Calculated properties

At the DFT (PBE) level, Mn₃NiLi₂O₈ [#166] ((0001) plane strained biaxially by +0.5%) (remark: not the ground state) shows an a-axis lattice constant of 5.800 Å, a unit-cell parameter c of 14.46 Å, a density ρ of 4.322 g/cm3, a mean NN distance of 1.933 Å, a shortest bond length from Mn to its first coordination sphere of 1.912 Å and a maximum first-shell Mn–neighbour separation r_max of 1.958 Å.
At the r2SCAN meta-GGA level, zinc-blende SiGe [#216] shows a bulk modulus B_0 of 86 GPa.
According to PET-MAD-S 1.6 (machine-learned potential), Hf2Mo2C3N [R3m] has an elastic stiffness constant C44 of 159.0 GPa.
At the DFT (PBEsol) level, FeNi₃ [#166] (external pressure of 12 GPa) shows an a-axis lattice constant of 2.416 Å, a unit-cell parameter c of 23.81 Å, a density ρ of 9.599 g/cm3, a mean NN distance of 2.416 Å, a shortest bond length from Fe to its first coordination sphere of 2.416 Å and a maximum first-shell Fe–neighbour separation r_max of 2.425 Å.
At the PBE+U level, CaPbCrNbO6 [F-43m] (on the lattice of SrPbCrNbO6) shows a largest atomic spin magnetic moment of 2.622 μ_B.
According to optB88-vdW, MoZrHfN₃ [#156] has an electronic density of states near the Fermi level (within about 0.4 eV) of 0.416 states/eV per atom.
At the PBEsol+D3(BJ) level, GaInCdSe₄ [#16] shows a ΔE_f of -0.5 eV atom⁻¹.
At the DFT-LDA level, AlZr₄N₃ [#194] (external pressure of 2.5 GPa) shows an electronic density of states near the Fermi level (within about 0.4 eV) of 0.252 states/eV per atom.
At the DFT (PBE) level, CoTi₃Si₈ [#221] shows an electronic density of states near the Fermi level (within about 0.4 eV) of 0.660 states/eV per atom.
In the lab, Zr3N4 (phase not stated) shows a band gap of 2.2 eV (approximate value). According to PBE0@PBE, Zr₃N₄ [#220] has a calculated E_g of 3.4 eV.
At the r2SCAN meta-GGA level, BePb2S2Se [P3m1] shows a density ρ of 5.774 g/cm3, a mean NN distance of 2.488 Å, an a-axis lattice constant of 3.775 Å, a unit-cell parameter c of 13.20 Å and an avg. NN distance at the Pb site (4 neighbors) of 2.946 Å.
According to PBE+D3(BJ), Al₄PAsSb₂ [#8] (remark: without LO-TO splitting) has a top zone-centre optical mode of 415 1/cm.
According to DFT (PBEsol), GaCoNa₂O₄ [#12] has a shortest bond length from Ga to its first coordination sphere of 2.001 Å and a maximum first-shell Ga–neighbour separation r_max of 2.006 Å.
At the DFT (PBE) level, AgAuPdSb [#166] (external pressure of 5 GPa) shows a volume per atom of 18 Å³ per atom.
At the r2SCAN meta-GGA level, GeSi₃O₈ [#71] (shear strain of +1.5% between the [010] and [001] directions) shows a direction-averaged hole mass m_h (harmonic mean) of 1.323 m_e.
According to DFT (PBE), a sheet of Bi3SbS3Te3 (+2% biaxial strain in its plane) has a calculated minimum direct band gap of 0.963 eV.